DFT results

When an O atom (neighbours Zn at 2.01 Å (which has 4 O), In at 2.09 Å (4 O), In at 2.24 Å (5 O), In at 2.28 Å (6 O); 2.61 Å from the defect) at an O vacancy (charge 0; the missing O was bonded to 3 In and 1 Zn; nearest metals Zn at 1.6 Å, In at 2.1 Å, In at 2.3 Å, In at 2.8 Å and In at 2.9 Å) in amorphous In-Ga-Zn oxide (In:Ga:Zn = 5:1:6) is calculated with LAK ΔSCF on r2SCAN geometries (remark: not checked against measurements; a learned potential made the glass), the ΔBE(O 1s) relative to the O mean in the defect-free film is 0.43 eV.
We ran DFT-PBEsol on a Zr adatom on W(100) (remark: the same calculation in r2SCAN+rVV10 missed its lab check on metal adatoms) and found that its adatom binding energy relative to the free atom (negative = bound) is -7.672 eV.
When randomly placed Al atoms on La sites in Al2La (Fd-3m) (5.9 per 100 lattice sites, or 18% of the La sites) is calculated with LDA on PBEsol geometries, the g(EF), electronic density of states per atom at the Fermi level is 0.65 states/(eV atom).
We ran DFT-r2SCAN on an O atom (bonded to 3 In and 1 Zn; 3.92 Å from the defect) at an O vacancy (charge 0; the missing O was bonded to 2 Ga and 1 Zn; nearest metals Ga at 1.3 Å, Zn at 1.9 Å, Ga at 2.7 Å, Zn at 2.8 Å and In at 3.4 Å) in non-crystalline In–Ga–Zn oxide with [In]:[Ga]:[Zn] = 2:1:2 (remark: not checked against measurements; a learned potential made the glass; includes a lasting rearrangement of the glass; with the core hole its sign may differ) and found that its ΔEB(O 1s, initial state) with respect to the pristine-film O average is -0.21 eV and its initial-state O 1s core-level binding energy shift relative to the same atom in the defect-free structure is 0.00 eV.
When a C atom (in a molecule with no bond to the surface; bonded to 3 H and Si; one of 3 alike) of intact adsorbed SiMe3(NMe2) on Ru(0001) surface with a monolayer of hydrogen adsorbed at fcc hollow sites (adsorbed at an areal density of 0.99/nm²) is calculated with PBEsol ΔSCF on r2SCAN+rVV10 geometries (remark: not checked against measurements; the hole is probably overscreened in this small cell), the core-level C 1s binding-energy shift (relative to C bonded to 3 H and Si in gaseous SiMe3(NMe2), after adding the adsorbate-free surface's work function) is -0.91 eV.
When HF2⁻-induced splitting of MoO2(OH)-OMoO2OH (MoO3 model cluster) at its Mo–O bond under aqueous conditions (3 additional explicit water molecules, 1 M etchant, pathway in which the metal first binds the incoming group) is calculated with LC-ωPBE-D3(BJ)/SMD//B3LYP-D4 (remark: this method missed its lab check; includes the metal's uptake of water; the metal may hold too few waters; forms with a further bridge, which can be much lower, were left out), the free energy of the pre-reaction complex with respect to the isolated reactants at 25 °C is -13.3 kJ/mol, the ΔG for forming the first intermediate, with the bond unbroken and a new non-water ligand on the metal, from the separate reactants at 25 °C is -23.5 kJ/mol and the free energy at 25 °C of the third activated complex (cleavage of the Mo-O bond) with the separated reactants taken as zero is -12.0 kJ/mol.
When an O atom (bonded to 1 Ga and 2 Zn; 3.01 Å from the defect) at an O vacancy with one H 2.0 Å away (charge -1; as H on metal; the missing O was bonded to 2 Ga and 2 Zn; the metals nearest to the vacant site are Ga at 1.5 Å, Zn at 1.6 Å, Ga at 2.0 Å, Zn at 2.7 Å and Zn at 2.8 Å) in amorphous Ga-Zn oxide (Ga:Zn = 2:1) is calculated with DFT-r2SCAN (remark: not checked against measurements; a learned potential made the glass; metals trap two of the electrons; without the cell's charged background, about 0.2 eV higher per unit of positive charge; with the core hole its sign may differ), the ΔEB(O 1s, initial state) with respect to the pristine-film O average is -0.14 eV and the initial-state O 1s core-level binding energy shift relative to the same atom in the defect-free structure is 0.19 eV.
When the reaction MoOCl4(g) + 3 SiH3N(CH3)2(g) → MoSi2(s) + SiCl4(g) + 3 CH3NCH2(g) + 5 H2(g) + H2O(g) is calculated with ωB97M-V with measured sublimation enthalpies and rev-vdW-DF2's formation energy of the solid (remark: this method missed its lab check), the ΔH_298K for the reaction is -1.93 eV.